Simulation summary

## CdHg4Se2Te3 (R3m)
MACE-MPA-0 (machine-learned potential) results
frequency of the lowest Γ-point optical mode (negative values denote imaginary frequencies): 17.41 cm-1

## Ga3AlN4 (gallium aluminum nitride) (No. 160), uniaxial [11-20] strain of +0.8%
GFN1-xTB (tight binding) results
ΔE vs. the undeformed cell: 0.355 meV per atom
uniaxial stress (+ tensile, − compressive): 1.119 GPa

## Ti3Ir2Ga3 intermetallic (No. 189), using the Ti3Co2Ga3 cell parameters
PBEsol results
remark: without LO-TO splitting
top zone-centre optical mode: 367 cm-1

## Zr3S2Se4 (No. 146), under 1 GPa
SevenNet-l3i5+D3(BJ) (machine-learned potential) results
V/N: 23.3 A^3/atom

## In3GaSb4 (indium gallium antimonide) (No. 121)
r2SCAN results
modulus of rigidity (Hill average): 24.90 GPa
Young's modulus E in the Hill approximation: 63.31 GPa
C11: 68.70 GPa
C12: 34.67 GPa
C13: 34.92 GPa
C33: 68.94 GPa

## RaPbSO6 (No. 149)
HISS results
theoretical band gap: 3.59 eV

## Pt2CuGa2 (P-3m1)
HISS results
V/N: 15.7 A^3/atom

## Ba2IrZnO6 (barium iridium zinc oxide) (No. 225), (001) plane strained biaxially by -2%
vdW-DF-cx results
remark: not the ground state
electronic DOS in a window of about ±0.2 eV centered on the Fermi energy: 0.441 states/eV per atom
spin polarisation in the vicinity of the Fermi level: 24.87 %
highest spin moment of any atom: 1.179 Bohr magnetons